Simulation summary

Calculations on the neutral strontium vacancy in Sr-Ag-Ga-Sn compound SrAg<sub>2</sub>GaSn [I4mm] (pure-element reservoirs, 25-atom supercell) with PET-OMat-S (machine-learned potential) yield a defect formation energy of 2.85 eV.

Calculations on the Co-Rh-Ni-Al compound Co<sub>4</sub>RhNiAl<sub>6</sub> [Imm2] with DFT (r2SCAN) (remark: doubtful: it includes the strain energy of another functional's geometry) yield an energy of formation of -0.68 eV/atom.

Calculations on the bismuth indium selenide BiIn<sub>3</sub>Se<sub>6</sub> [P2<sub>1</sub>/m] with r2SCAN+rVV10 yield an energy of formation of -0.60 eV/atom.

With hybrid DFT (HSE06), we obtain for a (001) slab of scandium niobium boride ScNbB<sub>3</sub> [Cmcm] (d<sub>slab</sub> = 9.3 Å) a calculated band gap of 0.00 eV.

With r2SCAN+D3(BJ), we obtain for a silver indium selenide(11-20) slab [R3m] (d<sub>slab</sub> = 4.3 Å) an electron affinity of 3.89 eV.

With BEEF-vdW, we obtain for the V-Ga-Al compound V<sub>5</sub>GaAl<sub>2</sub> [I4/mmm] a density of states within about 0.2 eV of the Fermi level of 0.861 states/eV per atom.

With hybrid DFT (HSE06), we obtain for a neutral gold interstitial in Au-Zn-Sn compound Au<sub>2</sub>Zn<sub>3</sub>Sn<sub>2</sub> [P6<sub>3</sub>/mmc] (periodic cell with 42 atoms) (remark: doubtful: a label or description may not fit the structure that was computed) a density of states within about 0.4 eV of the Fermi level of 0.277 states/eV per atom.

With HISS, we obtain for a (010) slab of Ag-Cu compound AgCu<sub>9</sub> [C2/m] (d<sub>slab</sub> = 3.6 Å) (remark: doubtful: it includes the strain energy of another functional's geometry) a surface energy of 1.34 J/m2.

Calculations on the Sc-Pd-In compound ScPd<sub>2</sub>In<sub>7</sub> [I4/mmm] with DFT-PBEsol yield a density of states within about 0.4 eV of the Fermi level of 0.348 states/eV per atom.

Calculations on the (0001) surface of BiF3 [P-3c1] (3.6 Å film) with r2SCAN+SOC yield a surface energy of 0.39 J/m2.

Calculations on the neutral uranium vacancy in cesium uranium silver selenide CsUAgSe<sub>3</sub> [Cmcm] (pure-element reservoirs, 36-atom supercell) with SevenNet-l3i5 (machine-learned potential) yield a defect formation energy of 2.84 eV.

With HISS, we obtain for a neutral O vacancy (next to 2 Fe) in Pb2FeNbO6 [Amm2] (30-atom cell) (remark: not the ground state) a net spin moment of the cell of 13 μB and a largest spin moment on one atom of 4.132 μB.

Calculations on a (001) slab of V-Ru-Ga compound V<sub>2</sub>Ru<sub>2</sub>Ga [Cmcm] (d<sub>slab</sub> = 8.3 Å) with DFT (LDA) yield a calculated band gap of 0.00 eV.

Calculations on CeFe2P2 [I4/mmm] with mBEEF (remark: doubtful: it includes the strain energy of another functional's geometry) yield an energy of formation of -0.86 eV/atom.

Calculations on a phosphorus-on-sulfur substitution in CoTeS<sub>2</sub> [R-3m] (12.5% P-doped) with PBEsol+DMFT yield a largest lasting moment of a d shell in the paramagnet of 0.093 μB and a largest instantaneous moment of a d shell of 1.302 μB.

Calculations on a (10-10) slab of Mg-Ni compound MgNi [P6<sub>3</sub>/mmc] (d<sub>slab</sub> = 8.6 Å) with DFT (LDA) yield a work function of 3.68 eV.

With r2SCAN+SOC, we obtain for the chromium palladium arsenide CrPdAs [Pnma] a calculated band gap of 0.00 eV.

With r2SCAN+rVV10, we obtain for a neutral nickel antisite on the titanium site (site 2 of 2) in titanium nickel arsenide Ti<sub>3</sub>Ni<sub>4</sub>As<sub>4</sub> [I-42m] (periodic cell with 33 atoms) a net spin moment of the cell of 2.002 μB and a largest spin moment on one atom of 0.969 μB.

With HISS, we obtain for the neutral rubidium vacancy in rubidium palladium fluoride RbPd<sub>2</sub>F<sub>5</sub> [Imma] (periodic cell with 32 atoms) (remark: doubtful: the run may have ended in a false, metastable or unconverged electronic or spin state) a density of states within about 0.4 eV of the Fermi level of 0.185 states/eV per atom.

With DFT-PBEsol, we obtain for a δ-manganese orthogermanate(010) slab (d<sub>slab</sub> = 13.9 Å) (remark: not the ground state) a surface energy of 0.96 J/m2.

With AM05, we obtain for a neutral nickel antisite on the magnesium site (next to 10 Mg, 1 Ni and 1 Sn) in Mg-Ni-Sn compound Mg<sub>14</sub>NiSn [P-6m2] (periodic cell with 32 atoms) a density of states within about 0.4 eV of the Fermi level of 0.393 states/eV per atom.

Calculations on a PbSn<sub>2</sub>S<sub>2</sub>Se(110) slab [Cmc2<sub>1</sub>] (d<sub>slab</sub> = 5.7 Å) with DFT (LDA) yield an ionization energy of 5.09 eV.

Calculations on a platinum-on-silver substitution (6-fold site) in Y-Ag compound YAg<sub>5</sub> [F-43m] (site fraction 1/20) with DFT (r2SCAN) yield a substitution energy of -1.07 eV.

With GFN1-xTB (tight binding), we obtain for a neutral tungsten antisite on the selenium site (site 3 of 4) in niobium tungsten molybdenum selenide Nb<sub>2</sub>WMoSe<sub>8</sub> [P-6m2] (periodic cell with 36 atoms) a density of states within about 0.4 eV of the Fermi level of 0.528 states/eV per atom.

With DFT (r2SCAN), we obtain for a zinc-on-platinum substitution in Pt-Cu compound Pt<sub>3</sub>Cu<sub>4</sub> [R3] (8.33% Zn-doped) a density of states within about 0.4 eV of the Fermi level of 0.491 states/eV per atom.

With HSEsol, we obtain for a (110) slab of Ca-Pt-Ga compound Ca<sub>3</sub>Pt<sub>4</sub>Ga<sub>2</sub> [C2/m] (d<sub>slab</sub> = 7.8 Å) (remark: doubtful) a density of states within about 0.2 eV of the Fermi level of 0.353 states/eV per atom.

With hybrid DFT (HSE06), we obtain for the palladium platinum nickel silicide PdPtNi<sub>2</sub>Si<sub>4</sub> [Pm] a bulk modulus of 185 GPa.

With hybrid DFT (HSE06), we obtain for a sodium tetraiodoaluminate(100) slab [I-4] (d<sub>slab</sub> = 17.8 Å) an ionization energy of 7.21 eV.

With r2SCAN+rVV10, we obtain for the (11-20) surface of TiCoAl2 [R-3m] (8.3 Å film) a density of states within about 0.2 eV of the Fermi level of 0.702 states/eV per atom, a spin polarisation near the Fermi level of -10.10 % and a largest spin moment on one atom of 1.584 μB.

With hybrid DFT (HSE06), we obtain for a (110) slab of Hf-Rh-Cu compound Hf<sub>4</sub>RhCu [P4/mmm] (d<sub>slab</sub> = 9.0 Å) a work function of 3.95 eV.

With DFT (r2SCAN), we obtain for a (110) slab of Mg-Zn-Ga compound Mg<sub>4</sub>ZnGa [P4/mmm] (d<sub>slab</sub> = 9.2 Å) a surface energy of 0.74 J/m2.

Calculations on a sheet of NiO2 [R-3m] (2 layers) with rVV10 (remark: doubtful: two programs disagree under rVV10) yield a hole mass (harmonic mean over directions) of 3.034 m_e.